Calculated properties

With PBE, we obtain for neutral aluminum on the indium site in ZnAlInSe4 (I-4) (35-atom cell, from the pure elements) a defect formation energy of -0.8 eV.

Calculations on a (001)-oriented surface of Ti3CN2 (Immm) (9.0 Å film) with PBEsol yield a workfunction of 3.1 eV.

With PBE, we obtain for the (100) surface of WMoN2 (Pnnm) (9.9 Å film) a mean NN distance of 2.124 Å, a film thickness (nucleus to nucleus) of 8.698 Å and a minimum interatomic distance of 2.086 Å.

Calculations on a (010)-oriented surface of NaLiY2Se4 (C2/m) (10.1 Å film) with PBEsol yield a mean NN distance of 2.739 Å, a film thickness (nucleus to nucleus) of 8.289 Å and a minimum interatomic distance of 2.573 Å.

Calculations on Sn3SiGe2C2 (P3m1) with PET-OMat-S (machine-learned potential) yield an elastic stiffness constant C11 of 111.3 GPa, an elastic stiffness constant C12 of 49.24 GPa, an elastic stiffness constant C13 of 10.41 GPa, an elastic stiffness constant C33 of 48.33 GPa, an elastic stiffness constant C44 of -5.67 GPa and a highest Γ-point phonon frequency of the simulation cell of 713.9 cm-1.

With SCAN, we obtain for Ga2TeSe (P63mc) a harmonic average of the effective mass of holes over crystal directions of 0.268 m₀.

Calculations on a (11-20)-oriented surface of SiGe (P3m1) (7.9 Å film, hydrogen-capped) with SevenNet-0 (machine-learned potential) yield an E_surf with the bulk solid and H2 molecules as reference states of 0.124 J/m².

With PBEsol, we obtain for the (11-20) surface of In2AlAs2Sb (P3m1) (8.6 Å film) a specific surface energy of 0.5 J/m².